r²SCAN run on zinc-blende gallium(III) antimonide, hydrogen interstitial (Hᵢ), defect charge of -1 finished: H self-force constant along the softest principal axis = 1.6 eV/Å², on-site IFC of H (intermediate axis) = 1.6 eV/Å², largest eigenvalue of the on-site force-constant matrix of H = 10.2 eV/Å²